[PBE0-D3(BJ)//ωB97X-D3(BJ)] protolysis of Rh(EtCp)(CO)2 with HCOOH in the gas phase, yielding Rh(HCOO)(CO)2 + EtCpH, EtCpH: 1-ethylcyclopentadiene (remark: the same calculation in ωB97M-V missed its lab check on transition metals' reaction enthalpies): reaction enthalpy at 298 K = 74.0 kJ/mol
[PW6B95-D3(BJ)//ωB97X-D3(BJ)] gas-phase formation of SiH2ClCH3 and CH4 from SiHCl(CH3)2 and H2 by protonolysis: reaction enthalpy at 298 K = -7.7 kJ/mol
[r2SCAN-D4//ωB97X-D3(BJ)] gas-phase formation of BI(CH3)2 and CH4 from B(CH3)3 and HI by protonolysis: reaction enthalpy at 298 K = -74.0 kJ/mol
[PBE0-D3(BJ)//ωB97X-D3(BJ)] insertion SnCl2(g) + SiF2(g) → Sn(SiClF2)Cl(g): reaction enthalpy at 298 K = -107.6 kJ/mol
[r2SCAN-D4//ωB97X-D3(BJ)] the gas-phase ligand exchange Mo(CH2CHCH2)Cp(CO)2 + Al(CH3)2Cl → MoCpCl(CO)2 + Al(CH2CHCH2)(CH3)2 (remark: not checked against measurements): reaction enthalpy at 298 K = 171.3 kJ/mol
[PBE0-D3(BJ)//ωB97X-D3(BJ)] insertion CuI(g) + SiF2(g) → Cu(SiF2I)(g) (remark: the same calculation in ωB97M-V missed its lab check on transition metals' reaction enthalpies; a species has a lower, rearranged form): reaction enthalpy at 298 K = -129.3 kJ/mol
[ωB97M-V//ωB97X-D3(BJ)] the gas-phase protolysis MoBr4 + H2O2 → Mo(OOH)Br3 + HBr (remark: this method missed its lab check on transition metals' reaction enthalpies): reaction enthalpy at 298 K = -0.7 kJ/mol, Gibbs energy of reaction at 100 °C and 1 bar = -0.7 kJ/mol, Gibbs energy of reaction at 200 °C and 1 bar = -1.3 kJ/mol, Gibbs energy of reaction at 300 °C and 1 bar = -2.2 kJ/mol, Gibbs energy of reaction at 400 °C and 1 bar = -3.3 kJ/mol
[PBE0-D3(BJ)//ωB97X-D3(BJ)] gas-phase protolysis SiH(N(CH3)2)3 + HCl → SiCl(N(CH3)2)3 + H2: reaction enthalpy at 298 K = -105.9 kJ/mol
[r2SCAN-D4//ωB97X-D3(BJ)] gas-phase ligand exchange Rh(Me-amd)(CO)2 + GeH4 → RhH(CO)2 + GeH3N(C(CH3)(NCH3))(CH3), Me-amd: N,N'-dimethylacetamidinate (remark: not checked against measurements): reaction enthalpy at 298 K = 143.1 kJ/mol
[ωB97M-V//ωB97X-D3(BJ)] metathesis reaction IrF6 + In(CH3)3 → Ir(CH3)F5 + In(CH3)2F in the gas phase (remark: not checked against measurements; strong spin-orbit coupling is left out): reaction enthalpy at 298 K = -123.8 kJ/mol, Gibbs energy of reaction at 100 °C and 1 bar = -132.3 kJ/mol, Gibbs energy of reaction at 200 °C and 1 bar = -134.3 kJ/mol, Gibbs energy of reaction at 300 °C and 1 bar = -136.3 kJ/mol, Gibbs energy of reaction at 400 °C and 1 bar = -138.1 kJ/mol
[ωB97M-V//ωB97X-D3(BJ)] gas-phase formation of NbH3F2 and HF from NbH2F3 and H2 by protonolysis (remark: this method missed its lab check on transition metals' reaction enthalpies): reaction enthalpy at 298 K = 111.4 kJ/mol, Gibbs energy of reaction at 100 °C and 1 bar = 103.0 kJ/mol, Gibbs energy of reaction at 200 °C and 1 bar = 100.9 kJ/mol, Gibbs energy of reaction at 300 °C and 1 bar = 98.9 kJ/mol, Gibbs energy of reaction at 400 °C and 1 bar = 97.0 kJ/mol
[ωB97M-V//ωB97X-D3(BJ)] gas-phase oxidative addition of NH3 to RhH(PF3)3 to form RhH2(NH2)(PF3)3 (remark: this method missed its lab check on transition metals' reaction enthalpies; a species has a lower, rearranged form; a species is a high-lying triplet, not what would really form): reaction enthalpy at 298 K = 260.6 kJ/mol, Gibbs energy of reaction at 100 °C and 1 bar = 298.8 kJ/mol, Gibbs energy of reaction at 200 °C and 1 bar = 309.5 kJ/mol, Gibbs energy of reaction at 300 °C and 1 bar = 319.9 kJ/mol, Gibbs energy of reaction at 400 °C and 1 bar = 330.1 kJ/mol